{"formula": "trigonal Ge₃Si₂C₃", "sg": "P3m1, no. 156", "xc": "LDA", "near-Fermi-level density of states (DOS, window half-width ≈ 0.2 eV) [states/eV per atom]": 0.205}
{"formula": "tetragonal Ti₄LaCa₂LiO₁₂", "sg": "I4/mmm, no. 139", "case": "under 4 GPa pressure", "xc": "LDA", "remark": "doubtful", "directional harmonic mean hole mass ⟨1/mh*⟩⁻¹ [m_e]": 1.998}
{"formula": "cubic CoMoSi", "sg": "F4̄3m, no. 216", "xc": "MS2", "net magnetization [μ_B/atom]": 0.28}
{"formula": "rhombohedral SiZr₃O₈", "sg": "R3̄m, no. 166", "xc": "LDA", "remark": "doubtful: it includes the strain energy of another functional's geometry", "E_form [eV per atom]": -3.55}
{"formula": "HfVMo2N4", "sg": "Pmm2", "xc": "rSCAN", "calculated VBM–CBM gap [eV]": 0.00}
{"formula": "trigonal AlBAs₂", "sg": "P3m1, no. 156", "xc": "WC", "calculated minimum vertical band gap [eV]": 0.235}
{"formula": "orthorhombic SnInNi", "sg": "Amm2, no. 38", "xc": "PET-OMat-S (machine-learned potential)", "lowest optical phonon frequency at Γ (imaginary shown as negative) [cm⁻¹]": 56.21}
{"formula": "trigonal Mg₃Pd₂", "sg": "P3̄m1, no. 164", "xc": "PET-MAD-S 1.6 (machine-learned potential)", "lowest optical phonon frequency at Γ (imaginary shown as negative) [cm⁻¹]": 114.1}
{"formula": "cubic Pt₆MgSrO₈", "sg": "Pm3̄, no. 200", "xc": "TPSS", "calculated VBM–CBM gap [eV]": 0.00}
{"formula": "orthorhombic HgCd₂F₆", "sg": "Immm, no. 71", "xc": "LDA", "a-axis lattice constant [Å]": 3.789, "unit cell dimension b [Å]": 5.368, "c [Å]": 11.36, "volumetric mass density [g/cm³]": 7.752, "avg. NN distance rNN [Å]": 2.304, "smallest first-neighbour distance of cadmium [Å]": 2.297}
{"formula": "rhombohedral AlInO₃", "sg": "R3m, no. 160", "case": "-3% (112̄0) biaxial strain", "xc": "AM05", "strain energy per atom [meV per atom]": 18.13, "mean in-plane normal stress in the tension-positive convention [GPa]": -8.543}
{"formula": "TaNb3Co8", "sg": "R3m", "xc": "SevenNet-l3i5 (machine-learned potential)", "volume per atom [Å^3/atom]": 12.8}
{"formula": "α-Zr", "sg": "P63/mmc", "xc": "PBEsol", "lowest optical phonon frequency at Γ (imaginary shown as negative) [cm⁻¹]": 66.54}
{"formula": "cubic PtTiSi", "sg": "F4̄3m, no. 216", "xc": "PBEsol", "volume per atom [Å^3/atom]": 16.6}
{"formula": "monoclinic Ni₂PtZrSi₄", "sg": "Pm, no. 6", "xc": "LDA", "near-Fermi-level density of states (DOS, window half-width ≈ 0.2 eV) [states/eV per atom]": 0.401}
{"formula": "trigonal GeSnO₄", "sg": "P312, no. 149", "xc": "LAK", "directional harmonic mean hole mass ⟨1/mh*⟩⁻¹ [m_e]": 3.155}